Calculated properties

r2SCAN predicts that rhombohedral Pb₂SrBaBr₂ in R-3m, No. 166 ((2+2) SL) has a volume of 36.5 A^3/atom. HSE06 gives monoclinic GaAlCuAgSe₂Te₂ in P2, No. 3 ((2+2) SL) a volume of 26.3 A^3/atom.